| Formula | Symmetry | Case | Functional | Remark | Result |
|---|---|---|---|---|---|
| α-Al2O3 | R-3c | Si on Al's site next to a vacancy of O, in its lowest form at each charge | DD-r²SCAN | the supercell may bias an open shell's anisotropy; not checked against measurements | rate of change of the formation energy with equibiaxial tensile strain in (001), charge -2, Fermi level at the top of the valence band -567 meV/%; rate of change of the formation energy with uniaxial-stress tensile strain along [100], q = -2, Fermi energy at the valence band edge, lowest value over orientations -275 meV/%; upper limit over orientations of the formation energy vs. tensile strain slope, uniaxial stress along [100], charge -2, Fermi energy at the valence band edge -83 meV/% |
| InGaZnO4 | P2/m | point defect Au_{Ga}, with its cations ordered, in its lowest form at each charge | DD-r²SCAN | the supercell may bias an open shell's anisotropy; not checked against measurements | rate of change of the formation energy with equibiaxial tensile strain in (001), charge -1, Fermi level at the top of the valence band -215 meV/%; rate of change of formation energy with axial tensile strain, stress applied along [100] only, charge -1, electron chemical potential at the valence band maximum -23 meV/% |
| cubic Y2O3 | Ia-3 | point defect Ni_{Y}, in its lowest form at each charge | DD-r²SCAN | the supercell may bias an open shell's anisotropy; not checked against measurements | rate of change of the formation energy with equibiaxial tensile strain in (001), charge -1, Fermi level at the top of the valence band 70 meV/%; rate of change of the formation energy with uniaxial-stress tensile strain along [110], q = -1, Fermi energy at the valence band edge, lowest value over orientations 11 meV/%; upper limit over orientations of the formation energy vs. tensile strain slope, uniaxial stress along [110], charge -1, Fermi energy at the valence band edge 46 meV/% |
| β-Ga2O3 | C2/m | Li_{Ga}-v_{O}, in its lowest form at each charge | r2SCAN | the supercell may bias an open shell's anisotropy; not checked against measurements | rate of change of the formation energy with equibiaxial tensile strain in (001), charge +1, Fermi level at the top of the valence band -73 meV/%; rate of change of formation energy with axial tensile strain, stress applied along [100] only, charge +1, electron chemical potential at the valence band maximum -1 meV/% |
| β-Si3N4 | - | point defect Mn_{Si}, in its lowest form at each charge | DD-r²SCAN | the supercell may bias an open shell's anisotropy; not checked against measurements | rate of change of the formation energy with equibiaxial tensile strain in (001), charge -2, Fermi level at the top of the valence band -270 meV/%; rate of change of the formation energy with uniaxial-stress tensile strain along [100], q = -2, Fermi energy at the valence band edge, lowest value over orientations -119 meV/%; upper limit over orientations of the formation energy vs. tensile strain slope, uniaxial stress along [100], charge -2, Fermi energy at the valence band edge -27 meV/% |
| monoclinic HfO2 | P2_1/c | Ti_{Hf}-H_{i}, in its lowest form at each charge | DD-r²SCAN | the pair may not be bound; the supercell may bias an open shell's anisotropy; not checked against measurements | rate of change of the formation energy with equibiaxial tensile strain in (001), charge -2, Fermi level at the top of the valence band -75 meV/%; rate of change of formation energy with axial tensile strain, stress applied along [100] only, charge -2, electron chemical potential at the valence band maximum -122 meV/% |
| α-quartz SiO2 | P3221 | B on Si's site next to C on O's site, in its lowest form at each charge | HSE06 | the supercell may bias an open shell's anisotropy; not checked against measurements | dE_f/dε for biaxial strain in the (001) plane, tension positive, q = 0 164 meV/%; strain derivative of the defect formation energy for uniaxial stress along [100] (tensile strain positive), charge state 0, minimum over defect orientations 38 meV/%; dE_f/dε for uniaxial stress ∥ [100] (ε > 0 in tension, q = 0, max. over orientations) 160 meV/% |
| monoclinic ZrO2 | P2_1/c | point defect Ag_{Zr}, in its lowest form at each charge | HSE06 | the supercell may bias an open shell's anisotropy; not checked against measurements | rate of change of the formation energy with equibiaxial tensile strain in (001), charge -2, Fermi level at the top of the valence band -244 meV/%; rate of change of formation energy with axial tensile strain, stress applied along [100] only, charge -2, electron chemical potential at the valence band maximum -83 meV/% |
| MgO | - | point defect Mn_{Mg}, in its lowest form at each charge | DD-r²SCAN | the supercell may bias an open shell's anisotropy; not checked against measurements | min. slope of formation energy vs. (001) biaxial tensile strain across orientational variants of the defect, q = +1, E_F = VBM -41 meV/%; biaxial strain coefficient of the defect formation energy ((001) plane, tensile positive), highest value over all orientations, charge state +1, Fermi energy at the valence-band edge 52 meV/%; rate of change of the formation energy with uniaxial-stress tensile strain along [110], q = +1, Fermi energy at the valence band edge, lowest value over orientations -19 meV/%; upper limit over orientations of the formation energy vs. tensile strain slope, uniaxial stress along [110], charge +1, Fermi energy at the valence band edge 24 meV/% |
| bixbyite In2O3 | Ia-3 | Os on In's site, in its lowest form at each charge | HSE06 | the supercell may bias an open shell's anisotropy; not checked against measurements | min. slope of formation energy vs. (001) biaxial tensile strain across orientational variants of the defect, q = +3, E_F = VBM -20 meV/%; biaxial strain coefficient of the defect formation energy ((001) plane, tensile positive), highest value over all orientations, charge state +3, Fermi energy at the valence-band edge 6 meV/%; rate of change of the formation energy with uniaxial-stress tensile strain along [110], q = +3, Fermi energy at the valence band edge, lowest value over orientations -18 meV/%; upper limit over orientations of the formation energy vs. tensile strain slope, uniaxial stress along [110], charge +3, Fermi energy at the valence band edge 5 meV/% |
| rutile GeO2 | P4_2/mnm | point defect Ni_{Ge}, in its lowest form at each charge | r2SCAN | the supercell may bias an open shell's anisotropy; not checked against measurements | rate of change of the formation energy with equibiaxial tensile strain in (001), charge -1, Fermi level at the top of the valence band -87 meV/%; rate of change of formation energy with axial tensile strain, stress applied along [100] only, charge -1, electron chemical potential at the valence band maximum -23 meV/% |
| A-La2O3 | - | point defect Cu_{La}, in its lowest form at each charge | r2SCAN | the supercell may bias an open shell's anisotropy; not checked against measurements | rate of change of the formation energy with equibiaxial tensile strain in (001), charge -1, Fermi level at the top of the valence band -71 meV/%; rate of change of the formation energy with uniaxial-stress tensile strain along [100], q = -1, Fermi energy at the valence band edge, lowest value over orientations -49 meV/%; upper limit over orientations of the formation energy vs. tensile strain slope, uniaxial stress along [100], charge -1, Fermi energy at the valence band edge 4 meV/% |